We ran GGA-PBEsol on SnBa3O5 (P-43m, cubic) (remark: without LO-TO splitting) and found that its highest optical phonon frequency at Γ is 650 cm^-1. We ran r²SCAN on HfSi4C5 (R3m, rhombohedral) and found that its average volume per atom is 11.4 Å3/atom. When ZnHgMgTe3 (Imm2, orthorhombic) ([010], [001] shear strain component = +1.8%) is calculated with GGA-PBEsol, the direction-averaged hole mass mh (harmonic mean) is 0.179 m_0, the energy relative to the unstrained structure is 0.649 meV per atom and the τ is 0.363 GPa. We ran rSCAN on B2 NiAl (Pm-3m) and found that its DOS near EF (about ±0.2 eV) is 0.404 states/eV per atom and its Fermi velocity averaged over the Fermi surface is 7.511 10⁵ m/s. When Bi2Eu3 (R-3c, rhombohedral) is calculated with MACE-MPA-0 (machine-learned potential) (remark: doubtful: it relaxed to a cell whose proportions differ from the given one's by over 8%; without LO-TO splitting), the highest optical phonon frequency at Γ is 114 cm^-1. We ran r²SCAN on Cu3BrI2 (Imm2, orthorhombic) (remark: without LO-TO splitting) and found that its highest optical phonon frequency at Γ is 156 cm^-1. When HgZn3S2Se2 (R3m, rhombohedral) is calculated with r²SCAN, the average volume per atom is 22.7 Å3/atom. When NiFe (P4/mmm, tetragonal) (at the lattice parameters of FePt) is calculated with LDA, the net magnetic moment μ is 1.71 μB/atom. Experiment gives unstrained Fe0.5Ni0.5 (alloy, Fm-3m) a saturation moment per atom of 1.56 μB (single crystal, 300 K, disordered, volume magnetization). We ran GGA-PBEsol on FeCsF6 (R-3, rhombohedral) and found that its average volume per atom is 17.0 Å3/atom. When ZnLiBN2 (I-4m2, tetragonal) is calculated with AM05+U, the elastic Debye temperature θD is 453.8 K. When ordered Ta0.5Nb0.5B2 (Immm, orthorhombic) is calculated with r2SCAN+SOC, the average volume per atom is 9.2 Å3/atom. We ran r²SCAN on AuScSr2S6 (Fm-3m, cubic) and found that its ρ_calc is 4.359 g/cm3, its mean NN distance is 2.612 angstrom, its lattice parameter a is 9.756 angstrom and its Sr-site bond length averaged over the 12 nearest neighbours is 3.450 angstrom. When Cu2Ni5 (Immm, orthorhombic) is calculated with PBEsol+DMFT, the max. long-lived d moment (PM state) is 0.320 μ_B, the max. d-shell μ_inst is 1.025 μ_B and the quasiparticle mass enhancement is 2.247. We ran GGA-PBEsol on GaIn4BN6 (P3, trigonal) (remark: doubtful: the gap is so narrow that the bands may be inverted) and found that its direction-averaged hole mass mh (harmonic mean) is 0.153 m_0. When HfGeSi2O8 (P3) is calculated with r²SCAN, the E_f is -2.82 eV/atom. When InSc3Te6 (R3m, rhombohedral) is calculated with BLYP (remark: doubtful: it includes the strain energy of another functional's geometry), the E_f is -0.98 eV/atom.